DFT results

At the DFT-r2SCAN level, cubic Cr-Fe-Al compound Cr₂FeAl in No. 216 shows a local magnetic moment on Fe of 0.74 μ_B. According to DFT-r2SCAN, clinobarylite (BaBe₂Si₂O₇) has a B_0 of 93 GPa. At the DFT-HSE06 level, monoclinic barium magnesium manganese fluoride (BaMgMnF₇) in No. 14 shows a largest unsigned sphere-projected magnetic moment among manganese sites of 3.24 μ_B. According to r2SCAN+rVV10 shifted to the HSE06 gap, rhombohedral yttrium indium selenide (YIn₃Se₄) in No. 166 has a calculated E_onset − E_g of 0.72 eV, a lowest photon energy with direct absorption coefficient α_dir ≥ 10 μm⁻¹ of 1.72 eV, an absorption coefficient at 589 nm from direct transitions of 15 per μm and a theoretical maximum power conversion efficiency of a 0.5 μm thick solar cell from direct absorption of 5.6 %.